Simulation summary

Crystal	Space group	Functional	Magnetisation [T]	Spin polarisation at Fermi level [%]
Sr3Ga2Si	Pnma	DFT-r2SCAN	0.012	3